Simulation summary

Q: What does PET-OMAD-S (machine-learned potential) give for K₂AuBr₄ (space group P4/mmm, tetragonal)?
A: The energy of formation is -1.16 eV/atom.

Q: What does r2SCAN+D3(BJ) give for a 2D form of HfZr₄Se₁₀ (space group C2/m, monoclinic) (layer count 1)?
A: The energy of formation is -1.48 eV/atom.

Q: What does DFT (PBEsol) give for MnCo3B2 (space group Fmm2)?
A: The energy of formation is -0.34 eV/atom.

Task: estimate the PET-OMat-S (machine-learned potential) result for MoWCoNi2Si4 (space group Cm).
Answer: energy of formation -0.09 eV/atom

Task: estimate the r2SCAN meta-GGA result for Ca₈Pd₅AuZn₂ (space group Fmm2, orthorhombic).
Answer: energy of formation -0.63 eV/atom

Task: estimate the DFT (PBEsol) result for MnRh₆In₅ (space group Cmmm, orthorhombic).
Answer: energy of formation -0.39 eV/atom

Q: What does SevenNet-0 (machine-learned potential) give for CdGePAs (space group Cc, monoclinic)?
A: The energy of formation is -0.12 eV/atom.

Task: estimate the DFT (PBEsol) result for KRbLiHgF6 (space group F-43m).
Answer: energy of formation -2.18 eV/atom

Task: estimate the PET-OMat-S (machine-learned potential) result for BeAg2SnS4 (space group I-42m).
Answer: energy of formation -0.42 eV/atom

Q: What does rVV10 give for AuAg2In (space group I-4m2) (remark: doubtful: it includes the strain energy of another functional's geometry)?
A: The energy of formation is -0.07 eV/atom.

Q: What does BEEF-vdW give for Ag₂Cu₇ (space group P3̄1m, trigonal) (remark: doubtful: it includes the strain energy of another functional's geometry)?
A: The energy of formation is 0.11 eV/atom.

Q: What does r2SCAN+rVV10 give for ZrTi3Co4Ge4 (space group Cm)?
A: The energy of formation is -0.55 eV/atom.

Task: estimate the DFT (PBEsol) result for Ca₃YHf₂As₆ (space group C2/m, monoclinic).
Answer: energy of formation -1.20 eV/atom

Q: What does AM05 give for ZnWSe4 (space group Pnc2) (remark: doubtful: it includes the strain energy of another functional's geometry)?
A: The energy of formation is -0.15 eV/atom.

Q: What does r2SCAN+SOC give for Nb₄Ru₅Ir (space group P1̄, triclinic)?
A: The energy of formation is -0.30 eV/atom.

Q: What does DFT (PBEsol) give for Na₃LiCu₂As₂ (space group Pm, monoclinic)?
A: The energy of formation is -0.35 eV/atom.